formula  space group  system  method  remark  result
L12 PtNi3  -  bismuth on the nickel site (Bi_Ni), substituted fraction x = 1/24  PBEsol  doubtful  total spin moment m_s of the cell 15.83 Bohr magnetons
Cs2K2OsO4  C2/m  (010) surface, 12.8 Å film  AM05  -  VBM depth below vacuum 1.64 eV
Ta2WGe6  C222, #21  -  MACE-MPA-0 (machine-learned potential)  -  K_0 179 GPa
pyrite-type IrO2  -  selenium on the iridium site (Se_Ir), 12.5% Se-doped  vdW-DF3-opt1  -  N(E) within ~0.4 eV of E_F 0.567 states/eV per atom
TaWS3Se  -  2D sheet  HSE06  doubtful  workfunction 5.71 eV
HfZr3N2  Amm2, #38  oxygen on the nitrogen site (O_N) (next to 1 Hf and 5 Zr), substituted fraction x = 1/8  MACE-MPA-0 (machine-learned potential)  -  substitutional energy -1.60 eV
HfIr2Zn  Fm-3m, #225  neutral vacant hafnium site (Vac_Hf), supercell of 32 atoms  LDA+SOC  doubtful  N(E) within ~0.4 eV of E_F 0.353 states/eV per atom
(101)-oriented MnFe2F8 surface  I-42m, #121  film 8.7 angstroms in thickness  HSE06  not the ground state  computed electronic band gap 2.70 eV
Ge7Si5C2  R3m, #160  phosphorus on the germanium site (P_Ge) (site 7 of 7), 4.76% P-doped  GFN1-xTB (tight binding)  -  N(E) within ~0.4 eV of E_F 0.161 states/eV per atom
(010)-oriented Ba2In2Bi2P surface  C2/m, #12  film 8.6 angstroms in thickness  r2SCAN  -  average nearest-neighbor distance 2.835 Å; film thickness (nucleus to nucleus) 7.805 Å; shortest nearest-neighbor distance 2.505 Å
(110)-oriented Mg3Zn2Sn surface  P4/mmm, #123  film 11.7 angstroms in thickness  r2SCAN  -  workfunction 3.98 eV
Co4CuSe8  F-43m, #216  -  MACE-MPA-0 (machine-learned potential)  -  K_0 61 GPa